With r2SCAN on r2SCAN+rVV10 geometries, we obtain for an O atom (bonded to O and 2 Hf of the surface) of adsorbed atomic O on hydroxylated monoclinic HfO2(-111), with 2.3 terminal OH, 2.3 bridging OH and 2.3 H2O per nm² (coverage 0.76 per nm²) (remark: less sure, as electrons probably drifted into a level that the hole pulls down) a Bader charge of O with the core hole (hole charge included) of -0.35 e and an adsorbate Bader electron gain in the core-hole state (overstates charge transfer) of 0.73.
Calculations on vanadium on the titanium site in rutile TiO₂ (P4₂/mnm, no. 136) (charge +1) with DFT (r2SCAN) yield an average Bader charge of 3 O atoms 1.8 Å from the defect center of -1.06 e, an average Bader charge of 2 O atoms 2.0 Å from the defect center of -1.14 e, a Q_O (Bader, single atom at r = 2.1 Å from the defect centre) of -1.13 e, an average Bader charge of 2 Ti atoms 3.0 Å from the defect center of 2.33 e, a Q_O (Bader, single atom at r = 3.3 Å from the defect centre) of -1.17 e and a Q_O (Bader, single atom at r = 3.4 Å from the defect centre) of -1.16 e.
Calculations on a surface O atom (bonded to Si, and to Zr of the adsorbate; 0.4 Å below the adsorbate-free surface's top heavy atom) beside the adsorbed product of the step O-Zr(NMe2)3* + H → O-Zr(NMe2)2(NMeCH2)* + H2 (earlier: Zr(NMe2)4 binds at O-H and loses NMe2 as HNMe2) on α-cristobalite SiO₂(101) surface with 4.9 single silanol groups per nm² (coverage 0.61 per nm²) with r2SCAN on r2SCAN+rVV10 geometries (remark: the product may have lower forms) yield a ground-state Bader charge of O of -1.50 e and a Bader charge of O with the core hole (hole charge included) of -0.86 e.
With r2SCAN on r2SCAN+rVV10 geometries, we obtain for an O atom (in C2CoNO3; bonded to C; O-C 1.14 Å) of reacted Co(CO)3(NO) (split into C2CoNO3 (on Ir) and CO (on Ir)) on uncovered (111) face of iridium (coverage 0.98 per nm²) (remark: other products may be lower) a ground-state Bader charge of O of -1.10 e.
With DFT (r2SCAN), we obtain for a scandium–oxygen divacancy in cubic Sc₂O₃ (charge -3, on the Sc site with 6 O at 2.12 Å) (remark: the vacancy's electrons may be shared out unevenly) an average Bader charge of 2 O atoms 2.4 Å from the defect center of -1.33 e, a Bader charge on a single Sc atom at 2.5 Å from the defect centre, the lower of 2 distinct values there of 1.63 e, a Bader charge of one Sc atom 2.5 Å from the defect center (higher value of the 2 types at that distance) of 1.85 e, an average Bader charge of 2 O atoms 2.8 Å from the defect center of -1.32 e, a Q_Sc (Bader, single atom at r = 2.8 Å from the defect centre) of 1.56 e and a Q_O (Bader, single atom at r = 3.2 Å from the defect centre) of -1.41 e.
Calculations on a pair made of a missing indium atom and titanium on the indium site in bixbyite In₂O₃ (charge -2, on the In site with 6 O at 2.18 Å and the In site with 6 O at 2.13 to 2.23 Å, atom: O with 1 Ti at 1.93 Å and 2 In at 2.09 to 2.12 Å, 1.9 Å from the defect) with DFT (r2SCAN) yield a ground-state Bader charge of O of -1.21 e and a defect-induced change in the Bader charge on oxygen of 0.08 e.
With DFT (r2SCAN), we obtain for tantalum on the titanium site in tetragonal SrTiO₃ (charge +1, atom: O with 1 Ta at 1.97 Å, 1 Ti at 2.00 Å and 4 Sr at 2.67 to 2.94 Å, 2.0 Å from the defect) a ground-state Bader charge of O of -1.32 e and a defect-induced change in the Bader charge on oxygen of -0.01 e.
Calculations on an O atom (in CH3O; bonded to C, and to W of the surface) of reacted Si(nPr)(OMe)3 (split into C5H13O2Si (on W) and CH3O (on W)) on bare W(110) (coverage 0.67 per nm²) with r2SCAN on r2SCAN+rVV10 geometries (remark: other products may be lower) yield a ground-state Bader charge of O of -1.15 e, a Bader charge of O with the core hole (hole charge included) of -0.73 e and an adsorbate Bader electron gain in the core-hole state (overstates charge transfer) of 0.53.
Calculations on Si on Hf's site next to W on Hf's site in HfZrO4 (Pc) (polar orthorhombic phase, Hf and Zr in alternate (001) planes, charge +2, atom: O with 1 W at 1.85 Å, 2 Zr at 2.10 to 2.20 Å and 1 O at 2.39 Å, 1.9 Å from the defect) with DFT (r2SCAN) yield a ground-state Bader charge of O of -1.13 e and a defect-induced change in the Bader charge on oxygen of 0.21 e.
Calculations on Mg on Zr's site next to Si on Zr's site in monoclinic ZrO2 (P21/c) (charge -2) with DFT (r2SCAN) yield a Q_O (Bader, single atom at r = 3.0 Å from the defect centre) of -1.38 e, a Q_Zr (Bader, single atom at r = 3.2 Å from the defect centre) of 2.64 e, a Q_O (Bader, single atom at r = 3.2 Å from the defect centre) of -1.30 e, a Q_O (Bader, single atom at r = 3.6 Å from the defect centre) of -1.38 e, a Q_Zr (Bader, single atom at r = 3.8 Å from the defect centre) of 2.63 e and a Q_O (Bader, single atom at r = 4.0 Å from the defect centre) of -1.29 e.
Calculations on a surface O atom (bonded to 2 H and Zn; donating 2 H bonds to O; 0.5 Å above the adsorbate-free surface's top heavy atom) beside reacted SiHMe3 (split into C3H9Si (on O) and H (on Zn)) on hydroxylated (0001) slab of wurtzite ZnO (bridging OH: 5.6 nm⁻²) (coverage 0.92 per nm²) with r2SCAN on r2SCAN+rVV10 geometries (remark: the slab has an unscreened polarization field; other products may be lower) yield a ground-state Bader charge of O of -1.34 e and a Bader charge of O with the core hole (hole charge included) of -0.85 e.
Calculations on Ge on Al's site next to O on N's site in wurtzite AlN (P63mc) (charge -2, atom: O with 3 Al at 1.78 to 1.80 Å, part of the defect) with DFT (r2SCAN) yield a ground-state Bader charge of O of -1.74 e.